Computed values

Task: estimate the PBE+U result for Ga6Cr6Gd (No. 71).
Answer: volume 14.9 Å³/atom

Q: What does GGA-PBEsol give for Sn2AuCu5 (No. 38) (+1% (010) biaxial strain)?
A: The volume is 14.9 Å³/atom.

Q: What does GLLB-SC give for ZnMgSe2 (No. 160) (uniaxial [0001] strain of +1.5%)?
A: The theoretical band gap is 2.93 eV.

Task: estimate the GGA-PBEsol result for TiNbSi4 (F222) (+1.5% uniaxial strain along [001]) (remark: doubtful).
Answer: energy relative to the unstrained cell 4.060 meV/atom

Q: What does HSE06@PBE give for SiGeO4 (P21/c)?
A: The theoretical smallest direct gap is 5.100 eV.

Q: What does PW91 give for a 2D slab of ZnSnSSe (+2% in-plane uniaxial strain perpendicular to the shortest lattice vector, other dimensions fixed) (remark: doubtful)?
A: The electron affinity is 4.69 eV.

Task: estimate the GGA-PBEsol result for GaAl2Sb3 (I-4m2) (remark: without LO-TO splitting).
Answer: top optical phonon 334 cm-1

Task: estimate the LAK result for ZrHfCN (No. 160) (remark: doubtful: it includes the strain energy of another functional's geometry).
Answer: energy of formation -1.44 eV/atom